Simulation summary

Q: What does PET-OMat-S (machine-learned potential) give for AuCuCoSn [Ama2]?
A: The ΔEf is 0.06 eV/atom.

Task: estimate the GGA-PBEsol result for monoclinic Be2CdS3 [Cc].
Answer: ΔEf -0.91 eV/atom

Q: What does PET-OMat-S (machine-learned potential) give for Hf10Ga6N [P-31m]?
A: The ΔEf is -0.63 eV/atom.

Q: What does LDA give for cubic Ac2NaRuSe6 [Fm-3m] (remark: not the ground state; doubtful: it includes the strain energy of another functional's geometry)?
A: The ΔEf is -0.94 eV/atom.

Q: What does LDA give for triclinic C16H11BrO [P1] (remark: doubtful: it includes the strain energy of another functional's geometry)?
A: The ΔEf is -0.06 eV/atom.

Task: estimate the LDA result for Ni5Al3 [P3m1] (spins ferromagnetic) (remark: doubtful: it includes the strain energy of another functional's geometry).
Answer: ΔEf -0.14 eV/atom

Q: What does SevenNet-0 (machine-learned potential) give for tetragonal BaGa6Ir [P4/mmm]?
A: The ΔEf is -0.44 eV/atom.

Task: estimate the TM result for MnAu2Al [Pmmm] (remark: doubtful: it includes the strain energy of another functional's geometry).
Answer: ΔEf -0.20 eV/atom